Computed values

Ru(0001) (clean surface), C atom (bonded to H and 2 C, and to 3 Ru of the surface; one of 2 alike) of intact adsorbed NiCp2, surface coverage 0.99 nm⁻² by r2SCAN on r2SCAN+rVV10 geometries (remark: partly dissociated, with a bond stretched by over 18%) -> ground-state q_Bader(C) -0.20 e, Bader charge on C in the core-hole state, including the charge of the hole -1.18 e, ΔN_Bader of the adsorbate (core-hole state minus ground state, overestimates charge transfer) 0.86, initial-state ΔBE(C 1s) range across like atoms (max − min) 0.11 eV
hydroxyl-covered monoclinic HfO2(-111) with OH densities of 2.3 nm⁻² (terminal) and 2.3 nm⁻² (bridging), C atom (bonded to 3 H and C; one of 8 alike) of intact adsorbed Hf(OiPr)4, surface coverage 0.57 nm⁻² by r2SCAN on r2SCAN+rVV10 geometries -> ground-state q_Bader(C) 0.03 e, Bader charge on C in the core-hole state, including the charge of the hole -1.12 e, ΔN_Bader of the adsorbate (core-hole state minus ground state, overestimates charge transfer) 0.12, initial-state ΔBE(C 1s) range across like atoms (max − min) 0.32 eV
Cu(111) (clean surface), C atom (bonded to H, O and 2 C; C-O 1.42 Å, C-C 1.52 Å) of intact adsorbed Ti(OiPr)4, surface coverage 0.67 nm⁻² by r2SCAN on r2SCAN+rVV10 geometries (remark: the hole is probably overscreened in this small cell; a charge-transfer final state, so the main line may lie higher) -> Bader charge on C in the core-hole state, including the charge of the hole -0.55 e, ΔN_Bader of the adsorbate (core-hole state minus ground state, overestimates charge transfer) 0.65